Calculated properties

rVV10 gives C₁₀H₁₂N₂Se₄ (space group P-1) a calculated energy band gap of 2.25 eV.
HSEsol gives Pt₄Pd₄Ga (space group I4/mmm) a volume per atom of 14.4 A^3/atom.
HSEsol gives RuNi₂Al₃ (space group P-3m1) a volume per atom of 12.0 A^3/atom.
WC predicts that Mo₃CrN₄ (space group R-3m) (remark: doubtful: it includes the strain energy of another functional's geometry) has an E_f of -0.57 eV per atom.
HLE17 predicts that CaMgPH (space group R-3m) has a direction-averaged hole mass m_h (harmonic mean) of 0.581 m_e.
PET-OMat-S (machine-learned potential) gives Cu8Ga (space group I4/mmm) (+2% uniaxial strain along [001], other dimensions held) an E_strained − E_unstrained of 2.410 meV atom⁻¹ and a σ_uniaxial (tensile > 0) of 3.128 GPa.
As measured, unstrained V3Si (Pm-3n) has a density of 5.7 g/cm³ (298 K). DFT-r2SCAN gives A15 trivanadium silicide (space group Pm-3n) (uniaxial strain ∥ [110]: +1%) a crystal density of 5.838 g/cm3, an average nearest-neighbour interatomic distance of 2.396 Å, a distance from silicon to the closest atom in its first coordination shell of 2.612 Å, a first-shell Si bond distance (max.) of 2.625 Å and a mean transverse strain ε_trans of -0.369 %.
GAM gives PInO3 (space group Pnma) (remark: doubtful) an average electron effective mass of 2.49 m_e.